Simulation summary

r2SCAN meta-GGA run on HfRu2Si2 in I4/mmm finished: volumetric mass density = 9.464 g/cc, mean nearest-neighbour distance = 2.484 Å, a = 4.068 Å, lattice parameter c = 9.261 Å, mean distance between the ruthenium site and the 4 closest atoms = 2.336 Å
DFT (PBEsol) run on thulium silver selenide TmAgSe2 in P-42_1m finished: volumetric mass density = 7.766 g/cc, mean nearest-neighbour distance = 2.699 Å, a = 6.672 Å, lattice parameter c = 4.176 Å, mean distance between the selenium site and the 5 closest atoms = 2.763 Å [expt.: TmAgSe2 (orthorhombic, AgErSe2 type, P212121): density = 7.35 g/cm³ (X-ray density)]
r2SCAN meta-GGA run on Y-Hf-Au compound YHfAu4 in P4/mmm finished: volumetric mass density = 14.98 g/cc, mean nearest-neighbour distance = 2.888 Å, a = 3.624 Å, lattice parameter c = 8.909 Å, first-shell ⟨d⟩ at the Au site = 2.954 Å
r2SCAN meta-GGA run on Zr-Pt compound Zr3Pt in Pm-3n finished: volumetric mass density = 9.659 g/cc, mean nearest-neighbour distance = 2.801 Å, a = 5.442 Å, mean distance between the zirconium site and the 14 closest atoms = 3.162 Å
r2SCAN meta-GGA run on magnesium mercury selenide MgHgSe2 in P-4m2 finished: volumetric mass density = 5.708 g/cc, mean nearest-neighbour distance = 2.600 Å, mean Mg–neighbor distance (4 nearest neighbors) = 2.573 Å, mean Hg–neighbor distance (4 nearest neighbors) = 2.679 Å
r²SCAN+rVV10 run on Ga4SeTe5 in R-3m finished: volumetric mass density = 6.327 g/cc, mean nearest-neighbour distance = 2.739 Å, a = 3.978 Å, lattice parameter c = 57.23 Å, mean distance between the gallium site and the 6 closest atoms = 2.805 Å
r2SCAN meta-GGA run on Mo-Ir-Al compound MoIr2Al in P4/mmm finished: volumetric mass density = 14.90 g/cc, mean nearest-neighbour distance = 2.624 Å, a = 2.844 Å, lattice parameter c = 6.989 Å, mean distance between the iridium site and the 14 closest atoms = 2.835 Å
r2SCAN meta-GGA run on Tl4InBr3I2 in C2/m finished: volumetric mass density = 5.948 g/cc, mean nearest-neighbour distance = 3.285 Å, a = 17.15 Å, lattice parameter b = 4.709 Å, lattice parameter c = 12.22 Å, cell angle beta (conventional cell) = 126.2 degrees
DFT (PBEsol) run on BaMn2Pb2 in Fmmm finished: volumetric mass density = 8.185 g/cc, mean nearest-neighbour distance = 2.936 Å, mean Pb–neighbor distance (4 nearest neighbors) = 2.744 Å
r2SCAN meta-GGA run on MnNb2Rh3 in P4/mmm (remark: not the ground state) finished: volumetric mass density = 10.02 g/cc, mean nearest-neighbour distance = 2.704 Å, a = 2.909 Å, lattice parameter c = 10.76 Å, mean distance between the manganese site and the 12 closest atoms = 2.735 Å
r2SCAN meta-GGA run on Cd2ZnMgTeSe3 in Cm finished: volumetric mass density = 5.000 g/cc, mean nearest-neighbour distance = 2.565 Å, a = 14.36 Å, lattice parameter b = 4.288 Å, lattice parameter c = 7.434 Å, cell angle beta (conventional cell) = 99.79 degrees
r2SCAN meta-GGA run on Cd2SiGeP2Bi2 in C2 finished: volumetric mass density = 6.123 g/cc, mean nearest-neighbour distance = 2.482 Å, a = 8.566 Å, lattice parameter b = 11.84 Å, lattice parameter c = 5.886 Å, cell angle beta (conventional cell) = 133.0 degrees
r2SCAN meta-GGA run on Sn2SiGe5 in Cm finished: volumetric mass density = 5.176 g/cc, mean nearest-neighbour distance = 2.483 Å, a = 13.73 Å, lattice parameter b = 4.141 Å, lattice parameter c = 7.203 Å, cell angle beta (conventional cell) = 99.89 degrees
r2SCAN meta-GGA run on In7P2Sb5 in R3m finished: volumetric mass density = 5.394 g/cc, mean nearest-neighbour distance = 2.715 Å, a = 4.508 Å, lattice parameter c = 77.39 Å, mean distance between the indium site and the 4 closest atoms = 2.764 Å
r2SCAN meta-GGA run on Lu-Pt-Al compound Lu2Pt2Al in Immm finished: volumetric mass density = 12.90 g/cc, mean nearest-neighbour distance = 2.700 Å, a = 4.232 Å, lattice parameter b = 5.582 Å, lattice parameter c = 8.361 Å, mean distance between the platinum site and the 10 closest atoms = 2.855 Å
DFT (PBEsol) run on lanthanum germanide La3Ge in I4/mmm finished: volumetric mass density = 7.372 g/cc, mean nearest-neighbour distance = 3.340 Å, a = 4.724 Å, lattice parameter c = 9.878 Å, mean distance between the germanium site and the 12 closest atoms = 3.392 Å
DFT (PBEsol) run on Ti-Al compound TiAl4 in I4/mmm finished: volumetric mass density = 3.225 g/cc, mean nearest-neighbour distance = 2.793 Å, a = 2.793 Å, lattice parameter c = 20.57 Å, mean distance between the titanium site and the 12 closest atoms = 2.805 Å
r2SCAN meta-GGA run on La3Cs3Te5S in Cm finished: volumetric mass density = 4.869 g/cc, mean nearest-neighbour distance = 3.267 Å, a = 8.106 Å, lattice parameter b = 14.02 Å, lattice parameter c = 9.317 Å, cell angle beta (conventional cell) = 106.9 degrees
r2SCAN meta-GGA run on GaIn2AsP2 in Cm finished: volumetric mass density = 5.281 g/cc, mean nearest-neighbour distance = 2.499 Å, a = 6.660 Å, lattice parameter b = 5.059 Å, lattice parameter c = 8.145 Å, cell angle beta (conventional cell) = 91.50 degrees
r2SCAN meta-GGA run on indium tin sulfide In2SnS in I-42d finished: volumetric mass density = 5.083 g/cc, mean nearest-neighbour distance = 2.695 Å, a = 6.235 Å, lattice parameter c = 12.79 Å, mean S–neighbor distance (4 nearest neighbors) = 2.665 Å
r2SCAN meta-GGA run on Ta-Ru compound TaRu5 in P4/mmm finished: volumetric mass density = 13.29 g/cc, mean nearest-neighbour distance = 2.652 Å, a = 2.726 Å, lattice parameter c = 11.54 Å, mean distance between the ruthenium site and the 12 closest atoms = 2.708 Å
HSE06 hybrid DFT run on cesium potassium platinum hydride CsKPtH2 in R3m finished: volumetric mass density = 4.165 g/cc, mean nearest-neighbour distance = 2.151 Å, a = 5.336 Å, lattice parameter c = 17.91 Å, mean distance between the potassium site and the 7 closest atoms = 3.187 Å
r²SCAN+D3(BJ) run on indium gallium selenide InGa5Se6 in Cm finished: volumetric mass density = 5.086 g/cc, mean nearest-neighbour distance = 2.457 Å, a = 16.72 Å, lattice parameter b = 3.796 Å, lattice parameter c = 9.887 Å, cell angle beta (conventional cell) = 102.8 degrees
r2SCAN meta-GGA run on In3As2 in R-3m finished: volumetric mass density = 6.753 g/cc, mean nearest-neighbour distance = 2.804 Å, a = 4.054 Å, lattice parameter c = 25.62 Å, first-shell ⟨d⟩ at the In site = 2.827 Å